Computed values

r²SCAN+rVV10//rev-vdW-DF2 predicts that AlH(hfac)(ads) on Ru(0001) (hfac: hexafluoroacetylacetonate) (remark: the same calculation in rev-vdW-DF2 missed its lab check) has a formation energy with Al(s), H$_2$O(g), CH$_4$(g), HF(g) and H$_2$(g) as reference species of 5.43 eV.
rev-vdW-DF2 gives F penetration into Al-terminated θ-CuAl$_2$(001) (1.4 F atoms per nm², from the lowest-energy adsorption site to the lowest-energy subsurface site at depth ≤ 2.15 Å) (remark: not checked against measurements; not fully relaxed; run without spin, though it may be magnetic) a frequency factor at 300 °C of 2.8e+12 s⁻¹.